Calculated properties

Compound & Symmetry & Case & Method & Remark & Result \\
\hline
La2PtP2 & P63/mmc & - & SevenNet-l3i5 (machine-learned potential) & - & elastic tensor component C$_{44}$ 35.14 GPa; VRH Poisson's ratio 0.364; longitudinal sound velocity v$_{l}$ (polycrystalline) 4.140 km s⁻¹; v$_{t}$ (polycrystal) 1.915 km s⁻¹; Debye temperature from elastic constants 222.8 K \\
Sb$_{6}$WO$_{12}$ & R$\bar{3}$ & - & PET-OMat-S (machine-learned potential) & - & elastic tensor component C$_{44}$ 11.47 GPa; VRH Poisson's ratio 0.189; longitudinal sound velocity v$_{l}$ (polycrystalline) 2.219 km s⁻¹; v$_{t}$ (polycrystal) 1.374 km s⁻¹; Debye temperature from elastic constants 173.4 K \\
Ti$_{2}$Nb$_{2}$CN & P3m1 & - & PET-OMAD-S (machine-learned potential) & - & elastic tensor component C$_{44}$ 24.28 GPa; VRH Poisson's ratio 0.382; longitudinal sound velocity v$_{l}$ (polycrystalline) 5.893 km s⁻¹; v$_{t}$ (polycrystal) 2.576 km s⁻¹; Debye temperature from elastic constants 367.6 K \\
VRhPd6 & P4/mmm & - & SevenNet-l3i5 (machine-learned potential) & - & elastic tensor component C$_{44}$ 86.12 GPa; largest normal-mode wavenumber at the simulation cell's Brillouin-zone center 222.7 1/cm; VRH Poisson's ratio 0.351; longitudinal sound velocity v$_{l}$ (polycrystalline) 4.782 km s⁻¹; v$_{t}$ (polycrystal) 2.293 km s⁻¹; Debye temperature from elastic constants 311.0 K \\
BaPbCl & R$\bar{3}$m & - & SevenNet-0+D3(BJ) (machine-learned potential) & - & elastic tensor component C$_{44}$ 10.74 GPa; VRH Poisson's ratio 0.373 \\
Ta$_{4}$V$_{5}$ & I4/mmm & - & PET-OMAD-S (machine-learned potential) & - & elastic tensor component C$_{44}$ 17.45 GPa; VRH Poisson's ratio 0.423; longitudinal sound velocity v$_{l}$ (polycrystalline) 4.178 km s⁻¹; v$_{t}$ (polycrystal) 1.530 km s⁻¹; Debye temperature from elastic constants 209.2 K \\
TaNbRe4Mo2 & P-4m2 & - & PET-OMat-S (machine-learned potential) & - & elastic tensor component C$_{44}$ 116.0 GPa; VRH Poisson's ratio 0.312; longitudinal sound velocity v$_{l}$ (polycrystalline) 5.204 km s⁻¹; v$_{t}$ (polycrystal) 2.719 km s⁻¹; Debye temperature from elastic constants 360.0 K \\
YZnPb$_{2}$ & P4/nmm & - & PET-OMAD-S (machine-learned potential) & - & elastic tensor component C$_{44}$ 26.42 GPa; VRH Poisson's ratio 0.297; longitudinal sound velocity v$_{l}$ (polycrystalline) 3.011 km s⁻¹; v$_{t}$ (polycrystal) 1.618 km s⁻¹; Debye temperature from elastic constants 186.0 K \\
yttrium monoselenide & Fm$\bar{3}$m & fixed YS cell & DFT-r2SCAN & - & elastic tensor component C$_{44}$ 18.68 GPa; VRH Poisson's ratio 0.336 \\
BaNi2Ge & P63/mmc & - & SevenNet-l3i5 (machine-learned potential) & - & elastic tensor component C$_{44}$ 11.84 GPa; VRH Poisson's ratio 0.348; longitudinal sound velocity v$_{l}$ (polycrystalline) 3.970 km s⁻¹; v$_{t}$ (polycrystal) 1.918 km s⁻¹; Debye temperature from elastic constants 232.0 K \\
Ag$_{2}$Cu$_{4}$Ni$_{3}$Sn$_{3}$ & P3m1 & - & PET-OMat-S (machine-learned potential) & - & elastic tensor component C$_{44}$ 16.95 GPa; VRH Poisson's ratio 0.415; longitudinal sound velocity v$_{l}$ (polycrystalline) 3.936 km s⁻¹; v$_{t}$ (polycrystal) 1.503 km s⁻¹; Debye temperature from elastic constants 206.2 K \\
Mg$_{2}$TiAl & P4/mmm & - & MACE-MPA-0 (machine-learned potential) & - & elastic tensor component C$_{44}$ 67.02 GPa; VRH Poisson's ratio 0.214 \\
Hf$_{4}$CrC$_{2}$Te & P$\bar{6}$m2 & - & PET-OMat-S (machine-learned potential) & - & elastic tensor component C$_{44}$ 70.85 GPa; VRH Poisson's ratio 0.264; longitudinal sound velocity v$_{l}$ (polycrystalline) 4.410 km s⁻¹; v$_{t}$ (polycrystal) 2.499 km s⁻¹; Debye temperature from elastic constants 323.0 K \\
Ca$_{2}$Au$_{2}$AsSb & P3m1 & - & MACE-MPA-0 (machine-learned potential) & - & elastic tensor component C$_{44}$ 25.58 GPa; VRH Poisson's ratio 0.288; longitudinal sound velocity v$_{l}$ (polycrystalline) 3.286 km s⁻¹; v$_{t}$ (polycrystal) 1.792 km s⁻¹; Debye temperature from elastic constants 205.8 K \\
Y2Pt3PdGa2 & P3m1 & - & PET-OMAD-S (machine-learned potential) & - & elastic tensor component C$_{44}$ 42.95 GPa; VRH Poisson's ratio 0.345; longitudinal sound velocity v$_{l}$ (polycrystalline) 4.027 km s⁻¹; v$_{t}$ (polycrystal) 1.960 km s⁻¹; Debye temperature from elastic constants 249.0 K \\
ZrMn$_{2}$P$_{2}$ & I4/mmm & - & SevenNet-l3i5 (machine-learned potential) & doubtful: it relaxed to a cell whose proportions differ from the given one's by over 8% & elastic tensor component C$_{44}$ 54.05 GPa; VRH Poisson's ratio 0.372; longitudinal sound velocity v$_{l}$ (polycrystalline) 6.512 km s⁻¹; v$_{t}$ (polycrystal) 2.937 km s⁻¹; Debye temperature from elastic constants 411.6 K \\